CsGdS₂ (space group R3̄m) by HSE06 -> net magnetization 1.75 μB/atom
samarium oxybromide (space group P4/nmm) by HSEsol -> net magnetization 1.67 μB/atom
CCrHfN (space group I4̄m2), SL with (m, n) = (1, 1) by HSEsol -> net magnetization 0.68 μB/atom
HfS₄V (space group P3̄m1) by rVV10+SOC -> net magnetization 0.17 μB/atom
Ga₂Pu (space group P6/mmm) by r2SCAN-L -> net magnetization 1.86 μB/atom
PuSn₂ (space group P6/mmm) by PBEsol -> net magnetization 1.94 μB/atom
CrGa₄Ti₄W (space group P4/m) by LDA -> net magnetization 0.22 μB/atom
CoFe₃Mo (space group Cm) by r2SCAN (remark: doubtful) -> net magnetization 1.79 μB/atom
Ge₂LuMn₂Ru₂ScSi₂ (space group C222), SL with (m, n) = (1, 1) by PBEsol -> net magnetization 0.54 μB/atom
FeMnP₄W₂ (space group P6̄m2), SL with (m, n) = (2, 2) by TASK -> net magnetization 0.51 μB/atom
Ca₂Co₃Pb (space group R3̄m) by PBEsol -> net magnetization 0.55 μB/atom
ClEuF (space group P4/nmm) by mTASK -> net magnetization 2.33 μB/atom
TiPtCuAu (space group I-4m2) by OFR2 -> net magnetization 0.12 μB/atom
BCCo₂Dy (space group I4mm) by HSE12 -> net magnetization 1.05 μB/atom
L12 Ni₃Pt (space group Pm3̄m) by PBEsol -> net magnetization 0.59 μB/atom [measured: saturation moment per atom = 0.38 μB (Cu3Au type (L1_2), ordered, annealed, ordered; extrapolated to 0 K)]
NaFeF3 (space group Cmcm) by PBEsol -> net magnetization 0.80 μB/atom
CrPt₂V (space group P4/mmm), SL with (m, n) = (1, 1) by optB86b-vdW -> net magnetization 0.16 μB/atom
Al₂Co₂CuIn₂Ni (space group Pmm2), SL with (m, n) = (1, 1) by r2SCAN -> net magnetization 0.21 μB/atom
InNi₂Pr (space group Pmma) by r2SCAN -> net magnetization 0.54 μB/atom
Cu₃Ti₂ (space group I4/mmm) by PBEsol -> net magnetization 0.16 μB/atom
LaCmCl₆ (space group P6̄) by r2SCAN -> net magnetization 0.88 μB/atom
O₈Si₂TiW (space group Imm2), SL with (m, n) = (1, 1) by PBEsol+SOC -> net magnetization 0.03 μB/atom
Mn₂SSe₂, 2D form, bilayer, parallel stacking, Se over S by r2SCAN+rVV10 -> net magnetization 1.60 μB/atom
rocksalt manganese selenide by rSCAN (remark: not the ground state) -> net magnetization 2.50 μB/atom